First-principles data

[r²SCAN] Sc2IrGa6 [Cmmm]: CIE 1976 lightness = 77, redness (a*) = 1, CIELAB b* = 4, C* value in CIELAB color space = 4
[r²SCAN] TiNi₅Sb [P4/mmm]: CIE 1976 lightness = 85, redness (a*) = 1, CIELAB b* = 4, C* value in CIELAB color space = 4
[r²SCAN] Au₂InSb [P-6m2]: CIE 1976 lightness = 89, redness (a*) = -3, CIELAB b* = 5, C* value in CIELAB color space = 6
[r²SCAN] BaRh₁₂B₆ [R-3m]: CIE 1976 lightness = 80, redness (a*) = 1, CIELAB b* = 1, C* value in CIELAB color space = 1
[r²SCAN] HoRu2Si2 [I4/mmm]: CIE 1976 lightness = 74, redness (a*) = -3, CIELAB b* = 7, C* value in CIELAB color space = 8
[r²SCAN] YMg₆Hf [Cmmm]: CIE 1976 lightness = 80, redness (a*) = 2, CIELAB b* = 1, C* value in CIELAB color space = 2
[r²SCAN] CaAl₂Si₂ [P6₃/mmc]: CIE 1976 lightness = 73, redness (a*) = 0.00, CIELAB b* = -5, C* value in CIELAB color space = 5
[r²SCAN] Mg6Rh2Ag [P-3m1]: CIE 1976 lightness = 76, redness (a*) = 3, CIELAB b* = -2, C* value in CIELAB color space = 3
[r²SCAN] La₄PtAgAu₂ [R-3m]: CIE 1976 lightness = 79, redness (a*) = -3, CIELAB b* = 16, C* value in CIELAB color space = 16
[r²SCAN] YScGe [P-62m]: CIE 1976 lightness = 73, redness (a*) = -1, CIELAB b* = 0.00, C* value in CIELAB color space = 1
[r²SCAN] La3Cu4Zn4 [Immm]: CIE 1976 lightness = 83, redness (a*) = 1, CIELAB b* = 6, C* value in CIELAB color space = 6
[r²SCAN] TiTa₂Cr [P4/mmm]: CIE 1976 lightness = 77, redness (a*) = 2, CIELAB b* = 0.00, C* value in CIELAB color space = 2
[r²SCAN] SrRhSi₂ [P2₁/m]: CIE 1976 lightness = 73, redness (a*) = 2, CIELAB b* = 4, C* value in CIELAB color space = 4
[r²SCAN] L12 NbRh₃: CIE 1976 lightness = 83, redness (a*) = 2, CIELAB b* = -4, C* value in CIELAB color space = 5
[r²SCAN] Mg₆ZnAl [P-6m2]: CIE 1976 lightness = 94, redness (a*) = 0.00, CIELAB b* = -1, C* value in CIELAB color space = 1
[r²SCAN] Er₂Ru₃Si₅ [Ibam]: CIE 1976 lightness = 72, redness (a*) = 1, CIELAB b* = 0.00, C* value in CIELAB color space = 1
[r2SCAN+rVV10] KZr₂Se₆ [Immm]: CIE 1976 lightness = 66, redness (a*) = 1, CIELAB b* = 13, C* value in CIELAB color space = 13
[r²SCAN] LaMgNiAl [Amm2]: CIE 1976 lightness = 81, redness (a*) = -1, CIELAB b* = 0.00, C* value in CIELAB color space = 1
[r2SCAN+rVV10] CaEuPBr [R3m]: CIE 1976 lightness = 54, redness (a*) = 0.00, CIELAB b* = -3, C* value in CIELAB color space = 3
[r²SCAN] ScMgPd2Al4 [Amm2]: CIE 1976 lightness = 79, redness (a*) = 1, CIELAB b* = -2, C* value in CIELAB color space = 2
[r²SCAN] ZnIn₁₄Ga [Cmmm]: CIE 1976 lightness = 96, redness (a*) = 0.00, CIELAB b* = 0.00, C* value in CIELAB color space = 0.00
[r²SCAN] Ca₃Tl₂Pb [Cmmm]: CIE 1976 lightness = 85, redness (a*) = 3, CIELAB b* = 18, C* value in CIELAB color space = 18
[r²SCAN] Sr2PdCu3Sb4 [P-4m2]: CIE 1976 lightness = 67, redness (a*) = 3, CIELAB b* = -7, C* value in CIELAB color space = 7
[r²SCAN] SrPd6Cu6 [Immm]: CIE 1976 lightness = 79, redness (a*) = 2, CIELAB b* = 4, C* value in CIELAB color space = 5
[r²SCAN] Mg₄In₂Ga₅ [P2/m]: CIE 1976 lightness = 95, redness (a*) = -1, CIELAB b* = 4, C* value in CIELAB color space = 4
[r²SCAN] La₂PtSn₃ [Cm]: CIE 1976 lightness = 78, redness (a*) = 1, CIELAB b* = 3, C* value in CIELAB color space = 3
[r2SCAN+U+rVV10] TlCrBr₂F [P4/mmm]: CIE 1976 lightness = 47, redness (a*) = 16, CIELAB b* = 3, C* value in CIELAB color space = 16
[r²SCAN] LaNi3Sn2 [P-62m]: CIE 1976 lightness = 75, redness (a*) = 1, CIELAB b* = 5, C* value in CIELAB color space = 5
[r²SCAN] Ta₄NiAs [I422]: CIE 1976 lightness = 76, redness (a*) = 2, CIELAB b* = -2, C* value in CIELAB color space = 2
[r²SCAN] Mo₃AlB₄ [Pmmm]: CIE 1976 lightness = 79, redness (a*) = 0.00, CIELAB b* = 0.00, C* value in CIELAB color space = 0.00
[r²SCAN] Cu₃Au₄Ga [Cmmm]: CIE 1976 lightness = 85, redness (a*) = 2, CIELAB b* = 3, C* value in CIELAB color space = 4
[r²SCAN] Mg₃Ag₂Au₂ [C2/m]: CIE 1976 lightness = 89, redness (a*) = 1, CIELAB b* = -2, C* value in CIELAB color space = 3